Simulation summary

crystal  space group  case  method  E$_{surf}$ [J/m^2]
InAlPAs  R3m  (11$\bar{2}$0)-oriented surface, d$_{slab}$ = 8.1 Å  PBEsol  0.6
MoSi2-type AlAu$_{2}$  I4/mmm  (001)-oriented surface, d$_{slab}$ = 17.5 Å  PET-OMAD-S (machine-learned potential)  1.4
scheelite-type zirconium silicate  -  (101)-oriented surface, d$_{slab}$ = 12.9 Å  PBEsol  1.6
FeNiTe$_{2}$  P$\bar{3}$m1  (11$\bar{2}$0)-oriented surface, d$_{slab}$ = 7.8 Å  PET-OMat-S (machine-learned potential)  0.2